DFT results

compound & case & theory & strain-induced change in total energy [meV per atom] & average in-plane stress σ2D (+ tensile, − compressive) [N/m] \\
\hline
GeSnI₄ & two-dimensional structure, -0.75% in-plane biaxial strain & PET-OMAD-S+D3(BJ) (machine-learned potential) & 0.479 & -0.200 \\